{"compound": "bare Mo(110)", "system": "reaction Ru(tmm)(CO)3 → C7H5O3Ru* + H* (by C-H scission; Ru(tmm)(CO)3 = tricarbonyl(trimethylenemethane)ruthenium) at a full inhibitor layer of ethanol (bound by EtOH → C2H5O* + ½ H2; 5.9 per nm²), 1.54 nm² cell, gas at 10 Pa", "method": "transition-state theory on r2SCAN+rVV10", "remark": "not checked against measurements; an unconfirmed saddle; the inhibitors move aside, over an unknown barrier; with estimated vibrations", "Arrhenius activation energy of the reaction from the adsorbed state at 250 °C [eV]": 0.18, "log10 of the prefactor of the reaction from the adsorbed state in s⁻¹ at 250 °C": 10.6, "common logarithm of the forward reaction rate coefficient (per second, from the adsorbed state) at 250 °C": 8.9, "log10 of the reverse rate constant in s⁻¹ at 250 °C": 5.8, "log10 of the reactive sticking probability at 250 °C": -5.0}
{"compound": "HCl adsorbed on clean Si(100)-p(2×2) with tilted dimers, 1.7 molecules nm⁻²", "system": "removal of one surface atom as SiCl2(g), 1.18 nm² surface cell", "method": "RPBE//r2SCAN+rVV10", "remark": "not checked against measurements; an upper bound", "energy cost of removal at the easiest site found, with any ligands abstracted from the surface [eV]": 4.25}
{"compound": "a-Ga₂O₃", "system": "Ga atom (neighbours O at 1.85, 1.86, 1.89 and 1.89 Å; nearest metal Ga at 2.95 Å; 2.96 Å from the defect) at interstitial H (charge 0; as H on metal; nearest metals Ga at 1.8 Å, Ga at 1.9 Å, Ga at 2.4 Å, Ga at 2.9 Å and Ga at 3.0 Å)", "method": "HSE06 on r2SCAN geometries", "remark": "a learned potential made the glass; the structure isn't a minimum in HSE06; this form is never the stable one in HSE06", "s-like net spin within the atom's PAW radius [electrons]": 0.002, "spin-up minus spin-down p occupancy of the atom's PAW sphere [electrons]": 0.003, "on-site d spin population (PAW sphere) [electrons]": 0.002}
{"compound": "a-InGaZnO₄", "system": "H atom (neighbours Ga at 1.61 Å (which has 4 O), In at 1.98 Å (5 O); nearest O at 2.45 and 2.50 Å) at an O vacancy holding one H (charge -1; as H on metal; the missing O was bonded to 2 In, 1 Ga and 1 Zn; nearest metals In at 2.1 Å, Ga at 2.1 Å, Zn at 2.2 Å, In at 2.3 Å and Zn at 3.3 Å)", "method": "HSE06 on r2SCAN geometries", "remark": "such values missed their lab check, which had only other elements; a learned potential made the glass; it may ionize in a larger cell; metals trap two of the electrons, and in HSE06 such forms are almost never as stable as charge +1", "²H C_Q [MHz]": 0.063, "quadrupolar asymmetry": 0.52}
{"compound": "t-phase Hf₀.₅Zr₀.₅O₂ (P42/nmc) doped with 3.12% Ta (cation-site basis) and 1.56% N (anion-site basis)", "system": "fully relaxed, single Zr₁₆Hf₁₅TaO₆₃N SQS", "method": "HSE06", "remark": "not checked against measurements", "theoretical VBM–CBM gap (counting any defect levels) [eV]": 5.36}
{"compound": "the reaction Al(EtCp)Cl2* → Al(EtCp)Cl* + Cl* on Al/Ni-terminated NiAl(110)", "method": "optB88-vdW//rev-vdW-DF2", "remark": "the same calculation in rev-vdW-DF2 missed its lab check; the top lies below the separated reactants or products", "activation energy from the adsorbed reactant [eV]": 0.25, "E_TS − E(gas-phase reactant) [eV]": -1.61}
{"compound": "hexagonal Ru", "space_group": "P6₃/mmc", "system": "P–vacancy complex, equilibrium vacancies, 1 bar PH₃ + 1 bar H₂, compound formation excluded", "method": "r2SCAN+rVV10 on rescaled r2SCAN geometries", "remark": "not checked against measurements; beyond the dilute limit, so only a formal value", "log10 of the phosphorus solubility (atoms per host atom) at 100 °C": 0.8, "log10 of the phosphorus solubility (atoms per host atom) at 400 °C": 1.4, "log10 of the phosphorus solubility (atoms per host atom) at 800 °C": 1.8}
{"compound": "a C vacancy with 4 N in place of 4 Si beside it near the interface of SiO2 on the polar faces of 4H-SiC", "system": "3.8 Å into the 4H-SiC from interface 1, the Si face, (0001), of 4H-SiC against SiO2", "method": "HSE06", "remark": "one site in one model; this method missed its lab check", "isotropic C1̄3 hyperfine coupling of the atom with the largest spin density, charge state -1 [MHz]": 190.2}
{"compound": "Al1 N1", "system": "Si replacing Al next to O replacing N (Si(Al)–O(N)), charge 0, atom: Si with 3 N at 1.83 to 1.86 Å, part of the defect", "method": "HSE06 ΔSCF on r2SCAN geometries", "remark": "such values missed their lab check; the frozen core may make Si's shifts 10 to 20% too large", "Si 2p BE shift referenced to the silicon-on-aluminum defect with charge +1 [eV]": -2.33}
{"compound": "methylated amorphous SiO2 (a model of SiOCH), with 2.8 Si-CH3 and 1.4 OH per nm², carrying the product of O-H* + Ru(PhEt)(Et-chd) → O-Ru(PhEt)(Et-chd·H)*", "system": "reaction Ru(PhEt)(Et-chd·H)* + H2 → RuH(PhEt)(Et-chd·H)* + H* (with that H on an atom that held the fragment), 1.45 nm² cell", "method": "ωB97M-V//r2SCAN+rVV10", "remark": "not checked against measurements; a product has no bond to the surface, and might desorb; one patch of a glass that a learned potential made; other bonds change too; the slab may have a lower form", "reaction energy to the adsorbed products, relative to the separated reactants [eV]": -0.67}
{"compound": "O vacancy occupied by two H in amorphous In-Ga-Zn oxide with In:Ga:Zn = 2:1:1", "method": "r2SCAN", "remark": "a learned potential made the glass; not checked against measurements", "std. dev. of ΔE_r per H over sites, vacancy filled from H₂ gas, charge 0 when empty and 0 when filled, Fermi level at the conduction band minimum [eV]": 0.18, "std. dev. of ΔE_r per H over sites, vacancy filled from H₂ gas, charge +2 when empty and 0 when filled, Fermi level at the conduction band minimum [eV]": 0.27}
{"compound": "CHCHCCHCHC on the silicon-terminated (021) surface of C49-phase TiSi₂ (lattice parameters a < c < b)", "method": "r2SCAN+rVV10//rev-vdW-DF2", "remark": "the same calculation in rev-vdW-DF2 missed its lab check; the surface itself rearranges", "ΔE_form (ref. CH₄(g) and H₂(g)) [eV]": 6.91}